Mg2AuAg (Fm-3m) was studied in DFT (r2SCAN), where its bulk modulus K equals 84 GPa.
YCd2PO6 (R-3) was studied in HISS, where its theoretical E_gap equals 4.76 eV.
Within DFT (PBEsol), InAlO3 (P2_1/m) is found to have a bulk modulus K of 141 GPa.
Sr2ZrFeO6 (Fm-3m) was studied in MS-B86bl, where its electronic DOS in a window of about ±0.2 eV centered on the Fermi energy equals 0.391 states/eV per atom, its spin polarization near the Fermi level equals -100 % and its largest local magnetic moment (spin contribution) equals 1.664 Bohr magnetons.